Simulation summary

Calculations on Na4P2O7 (P212121) with r2SCAN yield a net spin moment of 0.00 μ_B/atom.